Task: estimate the PBE result for C2NbTa (space group P-6m2, No. 187).
Answer: B0 281 GPa

Q: What does r²SCAN give for the (110) MoW6 surface (space group C2/m, No. 12) (8.6 Å film)?
A: The WF is 4.59 eV.